Computed values

formula	case	theory	newly formed Al–O bond distance in the final state [angstrom]
α-Al$_{2}$O$_{3}$(0001) bearing 15.3 bridging OH per nm² (hydroxylated)	reaction O-H* + O-Al(NMe2)2* → (O)2Al(NMe2)* + HNMe2 (later ligand exchange; following O-H* + Al(NMe2)3 → O-Al(NMe2)2* + HNMe2; the grafted Al is bonded to one O and one OH of the surface), in-plane supercell area of 1.37 nm²	r²SCAN+rVV10	1.74